Simulation summary

At the ωB97M-V/SMD//B3LYP-D4 level, Ti–N bond cleavage in Ti(OH)3-NH2 (a cluster model of an oxidized titanium nitride surface) by HCl in aqueous solution (microsolvated by 3 additional H2O, c(preassociated etchant) = 1 mol/L, entering ligand first adds to the metal center) (remark: this method missed its lab check; the change with temperature is unreliable; a lower path may exist; the metal has fewer neighbors than in many solids, so may react far more easily than its film; the metal may hold too few waters; ωB97M-V's barriers on metals are below measured ones) shows an effective activation Gibbs energy at 80 °C (maximum rise above the lowest preceding minimum, reactants included) of 116.8 kJ/mol and a common logarithm of the transition-state theory (TST) rate per bond per second with 1 molar pre-associated etchant at 80 °C of -4.4.